DFT results

Within r2SCAN, CsBaP in Pnma is found to have an enthalpy of formation of -0.89 eV atom⁻¹.

CdSb2 in Pna21 (temperature: 300) was studied in r2SCAN, where its largest principal value of the r2SCAN BTE lattice thermal conductivity tensor at 300 K equals 3.54 W/mK, its average LTC at 300 K excluding isotope scattering, from r2SCAN Boltzmann transport calculations equals 3.26 W/mK, its proportion of heat-carrying phonon scattering due to four-phonon interactions in an r2SCAN BTE calculation at 300 K equals 13.9 %, its phonon MFP at 50% of cumulative κL at 300 K from the Boltzmann transport equation with r2SCAN equals 174.6 nm, its BTE-calculated LTC along the a axis at 300 K using r2SCAN equals 3.00 W/mK and its lattice contribution to the thermal conductivity along b at 300 K (Boltzmann transport, r2SCAN meta-GGA) equals 3.18 W/mK.

Ag2AuSn5P6 in I-42m was studied in r2SCAN, where its ρ equals 6.12 g/cm^3, its formation energy with respect to competing phases equals 32 meV atom⁻¹ and its cohesive energy equals 3.31 eV atom⁻¹.

Fe4Ge in I4/m was studied in r2SCAN, where its volume equals 12.2 Å3/atom.